compound; case; functional; remark; net number of Rh atoms deposited per unit area per cycle at 200 °C [atoms/nm²]
thermal ALD of Rh on Rh(111) from RhH(PF3)4, then chd; doses: 10 Pa for 2 s then 100 Pa for 10 s, with 5 s purges, chd: 1,3-cyclohexadiene; a mean-field microkinetic model on rev-vdW-DF2 (worse than guessing on published processes); "this model missed its lab check; no growth of Rh, with solid Rh2P favoured; that may be false, as this functional puts deposition too far uphill; the precursor alone deposits more if its residues can form a compound; not yet steady"; 0.041